InAlAs2 (space group P-3m1) by DFT-PBEsol → formation enthalpy -0.12 eV per atom
K$_2$Na$_3$Cl$_5$ (potassium sodium chloride) (space group I4/mmm) by PBE+D3 → electron effective mass 0.43 mₑ